Computed values

We ran PBEsol on HfCs$_{2}$Cl$_{4}$Br$_{2}$ (C2/m) (+3% equibiaxial strain in (100)) and found that its mean atomic volume is 33.2 Å^3/atom. When InAl$_{3}$N$_{2}$PAs (P1) is calculated with r2SCANh, the mean atomic volume is 16.1 Å^3/atom. When VCu3 (Pm-3m) is calculated with MS1, the mean atomic volume is 12.5 Å^3/atom. When SnCu$_{4}$GeS$_{6}$ (Cm) (+1% equibiaxial strain in (100)) is calculated with PET-OMat-S (machine-learned potential), the mean atomic volume is 19.9 Å^3/atom. We ran PET-OMat-S+D3(BJ) (machine-learned potential) on KHgInBr$_{6}$ (potassium mercury indium bromide) (P312) and found that its mean atomic volume is 34.1 Å^3/atom. When ordered Mg$_{0.5}$Hg$_{0.5}$Se (I$\bar{4}$2d) is calculated with rev-vdW-DF2, the mean atomic volume is 28.2 Å^3/atom. When GeSi$_{3}$C$_{3}$Sn (Cm) is calculated with vdW-DF3-opt1, the mean atomic volume is 13.9 Å^3/atom. We ran rigid-ion Morse (force field) on Ca$_{3}$Sn$_{2}$O$_{7}$ (calcium tin oxide) (Cmmm) and found that its mean atomic volume is 13.5 Å^3/atom. We ran MACE-MPA-0 (machine-learned potential) on AlVO$_{4}$ (aluminum vanadium oxide) (F$\bar{4}$3m) (under 1.5 GPa pressure) and found that its mean atomic volume is 21.5 Å^3/atom. When Nb$_{3}$S$_{2}$ (niobium sulfide) (I4/mmm) is calculated with HSE06+D3(BJ), the mean atomic volume is 15.4 Å^3/atom. When Ti$_{4}$In$_{3}$ intermetallic (P6/mmm) is calculated with WC, the mean atomic volume is 18.8 Å^3/atom. We ran MACE-MPA-0+D3(BJ) (machine-learned potential) on Cu$_{2}$Sc$_{2}$Sr$_{3}$O$_{5}$Te$_{2}$ (I4/mmm) and found that its mean atomic volume is 17.0 Å^3/atom.